[PBE+D3(BJ)] Sn₂SeS₃ [P3̄m1], 2D sheet, 2 ML: energy of cleavage = 0.36 J/m²